First-principles data

| Compound | Symmetry | Case | measured | Method | Remark | Result |
|---|---|---|---|---|---|---|
| Zr2CoIr3In2 | C222 | ε_biax = +1% in the (010) plane | - | r2SCAN+rVV10 | - | cell volume per atom 16.7 Å³ per atom |
| KNbTe2 | P-6m2 | - | - | GGA-PBEsol | - | elastic stiffness constant C33 87.63 GPa; elastic stiffness constant C44 24.71 GPa; VRH Poisson's ratio 0.261; polycrystalline longitudinal sound velocity 3.772 km/s; transverse acoustic velocity vT in polycrystalline form 2.146 km/s; elastic-constant Debye temperature TD 235.8 K |
| zinc blende AlP | F-43m | +2.4% [111] uniaxial strain | unstrained AlP (F-43m): zone-centre TO phonon = 54.6 meV (300 K) | r²SCAN | without LO-TO splitting | highest-frequency Γ mode without LO–TO splitting 435 1/cm |
| alpha-GeTe | R3m | +3.6% shear strain between [11-20] and [1-100] | - | HSEsol | - | calculated min. direct gap 1.067 eV |
| Ni2Ag5 | C2/m | - | - | r²SCAN | - | DOS near EF (about ±0.2 eV) 0.578 states/eV per atom |
| RuAl2 | I4/mmm | +0.75% [001] uniaxial strain | unstrained RuAl2 (Fddd): density = 6.206 g/cm³ (X-ray) | r²SCAN | - | length of lattice vector a 3.116 Å; unit cell dimension c 8.504 Å; theoretical density 6.234 g/cm3; nearest-neighbor distance averaged over all atoms 2.583 Å; minimum distance from Al to its nearest neighbors 2.583 Å; largest Al–ligand distance in the first coordination shell 3.116 Å |
| VAu5 | P2/m | - | - | PBEsol+DMFT | - | largest long-lived d-shell local moment in the paramagnetic state 3.153 μ_B; highest instantaneous on-site magnetic moment of the d electrons 3.353 μ_B |
| LaAu4 | I4/mmm | - | - | vdW-DF-cx | - | cell volume per atom 21.3 Å³ per atom |
| Sc2GaAlN4 | C2/m | - | - | PET-OMat-S+D3(BJ) (machine-learned potential) | - | incompressibility 218 GPa |
| Ti3NbRu | R3m | - | - | MS0 | - | DOS near EF (about ±0.4 eV) 1.038 states/eV per atom; formation energy referenced to the R-3m phases of Ti4Ru and Nb4Ru -2.990 meV/atom |
| BiCuSeO | P4/nmm | ε_biax = +1.5% in the (001) plane, all other strains zero | unstrained BiCuSeO (ZrCuSiAs type, P4/nmm): band gap = 0.8 eV | r2SCAN0 | doubtful | calculated VBM–CBM gap 1.93 eV |
| BiSbO4 | I41/a | - | - | HISS | doubtful: the cell is unstable against strain in DFT | elastic stiffness constant C11 226.9 GPa; elastic stiffness constant C12 152.5 GPa; elastic stiffness constant C13 87.45 GPa; elastic stiffness constant C33 191.3 GPa; elastic stiffness constant C44 38.58 GPa |
| Ag5In | P-62m | - | - | r²SCAN | - | cell volume per atom 17.9 Å³ per atom |
| CoPt3 | Pm-3m | +1.2% shear deformation between [110] and [001] | unstrained CoPt3 (L1_2 ordered, Pm-3m): ordered moment = 1.64 μB (for Co, bulk, chemically ordered, polarized neutron scattering) | HSE06 | - | DOS near EF (about ±0.2 eV) 0.496 states/eV per atom; spin polarisation near the Fermi level 1.12 %; max. atomic spin moment ms 2.481 μ_B; ΔE vs. the undeformed cell 0.758 meV/atom; τ 1.395 GPa |
| Al2SnTe | I-42d | - | - | PET-MAD-S 1.6 (machine-learned potential) | - | modulus of rigidity (Hill average) 26.16 GPa; Young's modulus E in the Hill approximation 64.63 GPa; elastic stiffness constant C11 61.13 GPa; elastic stiffness constant C12 29.80 GPa; elastic stiffness constant C13 28.90 GPa; elastic stiffness constant C33 69.13 GPa |
| Hf2ZnN | P63/mmc | at 3 GPa | - | PET-OMat-S (machine-learned potential) | without LO-TO splitting | highest-frequency Γ mode without LO–TO splitting 545 1/cm |
| NbAgCo4 | F-43m | - | - | r²SCAN | doubtful | lowest optical phonon frequency at Γ (imaginary shown as negative) -133.1 1/cm |
| Tl3In2I5 | C2/m | - | - | PET-MAD-S 1.6 (machine-learned potential) | - | cell volume per atom 42.9 Å³ per atom |
| Mg2AuRh | Fm-3m | - | - | HSE06 | - | calculated VBM–CBM gap 0.00 eV |
| PdAl4Si | I41/amd | - | - | GGA-PBEsol | - | formation energy -0.33 eV/atom |
| BeAl2SiN4 | I-42m | - | - | r²SCAN | without LO-TO splitting | highest-frequency Γ mode without LO–TO splitting 821 1/cm |
| Sc4InB2S | P-6m2 | - | - | HSE06 | - | DOS near EF (about ±0.2 eV) 0.455 states/eV per atom |
| InAl4P5 | R3m | ε_biax = +0.5% in the (0001) plane | - | BLYP+D3(BJ) | - | calculated VBM–CBM gap 1.29 eV |
| MgY2F8 | C2/m | +1.5% [010] uniaxial strain | - | PET-OMat-S (machine-learned potential) | - | cell volume per atom 13.5 Å³ per atom |